{"compound": "gas-phase dissociative ionization e⁻ + Rh(C5Me5)(CO) → Rh(CO)⁺ + C5Me5 + 2 e⁻", "method": "ωB97M-V//ωB97X-D3(BJ)", "remark": "not checked against measurements; a ground state's spin is unsure", "thermodynamic threshold energy at 0 K [eV]": 10.45}
{"compound": "the gas-phase dissociative electron attachment e⁻ + HfCl3(acac) → HfCl3⁻ + acac", "system": "acac: acetylacetonato", "method": "ωB97M-V//ωB97X-D3(BJ)", "remark": "not checked against measurements", "thermodynamic threshold energy at 0 K [eV]": 4.25}
{"compound": "the gas-phase ion-pair formation e⁻ + HfCl4(AsH3) → HfCl3(AsH3)⁺ + Cl⁻ + e⁻", "method": "B2GP-PLYP-D3(BJ)//ωB97X-D3(BJ)", "remark": "not checked against measurements", "thermodynamic threshold energy at 0 K [eV]": 7.72}
{"compound": "the gas-phase dissociative ionization e⁻ + CH2I → CHI + H⁺ + 2 e⁻", "method": "PBE0-D3(BJ)//ωB97X-D3(BJ)", "remark": "not checked against measurements; a ground state's spin is unsure", "thermodynamic threshold energy at 0 K [eV]": 18.19}
{"compound": "the gas-phase dissociative electron attachment e⁻ + SiCl3(NH2) → SiCl2(NH2) + Cl⁻", "method": "B2GP-PLYP-D3(BJ)//ωB97X-D3(BJ)", "remark": "not checked against measurements", "thermodynamic threshold energy at 0 K [eV]": 1.17}
{"compound": "gas-phase dissociative electron attachment e⁻ + SnH3(SMe) → SnH2(SMe) + H⁻", "method": "CCSD(T)//ωB97X-D3(BJ)", "remark": "not checked against measurements", "thermodynamic threshold energy at 0 K [eV]": 2.38}
{"compound": "gas-phase ion-pair process e⁻ + Co(CO)2(NO)(NH3) → Co(CO)2(NH3)⁺ + NO⁻ + e⁻", "method": "B2GP-PLYP-D3(BJ)//ωB97X-D3(BJ)", "remark": "not checked against measurements", "thermodynamic threshold energy at 0 K [eV]": 7.44}
{"compound": "gas-phase dissociative ionization e⁻ + FeCp(SiH3)(CO) → Fe(SiH3)(CO) + Cp⁺ + 2 e⁻", "method": "PBE0-D3(BJ)//ωB97X-D3(BJ)", "remark": "not checked against measurements", "thermodynamic threshold energy at 0 K [eV]": 11.29}
{"compound": "the gas-phase dissociative ionization e⁻ + Ta(NtBu)H3 → TaH3⁺ + NtBu + 2 e⁻", "method": "B2GP-PLYP-D3(BJ)//ωB97X-D3(BJ)", "remark": "not checked against measurements", "thermodynamic threshold energy at 0 K [eV]": 14.70}
{"compound": "the gas-phase dissociative ionization e⁻ + InBr3(OMe2) → InBr2(OMe2) + Br⁺ + 2 e⁻", "method": "ωB97M-V//ωB97X-D3(BJ)", "remark": "not checked against measurements", "thermodynamic threshold energy at 0 K [eV]": 15.08}
{"compound": "gas-phase dissociative ionization e⁻ + GaMe3(NCMe) → GaMe2(NCMe)⁺ + CH3 + 2 e⁻", "system": "NCMe: acetonitrile", "method": "r²SCAN-D4//ωB97X-D3(BJ)", "remark": "not checked against measurements", "thermodynamic threshold energy at 0 K [eV]": 7.76}
{"compound": "I⁺ fragment ion production via e⁻ + TaOI → TaO + I⁺ + 2e⁻ in the gas phase", "method": "PBE0-D3(BJ)//ωB97X-D3(BJ)", "remark": "not checked against measurements; includes a large, rough spin-orbit shift; a ground state's spin is unsure", "thermodynamic threshold energy at 0 K [eV]": 13.52}
{"compound": "gas-phase dissociative electron attachment e⁻ + SbH(NHMe)2 → SbH(NHMe)⁻ + NHMe", "method": "r²SCAN-D4//ωB97X-D3(BJ)", "remark": "not checked against measurements", "thermodynamic threshold energy at 0 K [eV]": 1.19}
{"compound": "gas-phase dissociative electron attachment e⁻ + iPr-amd → CH3CNCH(CH3)2 + NiPr⁻", "system": "parent molecule: the neutral radical of the N,N'-diisopropylacetamidinato ligand", "method": "PBE0-D3(BJ)//ωB97X-D3(BJ)", "remark": "not checked against measurements", "thermodynamic threshold energy at 0 K [eV]": 3.24}
{"compound": "formation of the PbOCl⁺/Cl⁻ ion pair (cation rearranged) in electron collisions with free PbOCl2 molecules", "method": "CCSD(T)//ωB97X-D3(BJ)", "remark": "not checked against measurements", "thermodynamic threshold energy at 0 K [eV]": 6.52}
{"compound": "gas-phase dissociative electron attachment e⁻ + GaH(OiPr) → GaH⁻ + OiPr", "method": "PBE0-D3(BJ)//ωB97X-D3(BJ)", "remark": "not checked against measurements", "thermodynamic threshold energy at 0 K [eV]": 2.14}